Co2Ni6Ir (space group C2/m, monoclinic); r²SCAN; bulk resistivity times mean free path along the axis where the product is largest: 10.7 ×10⁻¹⁶ Ω m²; spin polarization P of the electric current: 50 %
TiGeSe (space group P4/nmm, tetragonal); r²SCAN; bulk resistivity times mean free path along the axis where the product is largest: 191 ×10⁻¹⁶ Ω m²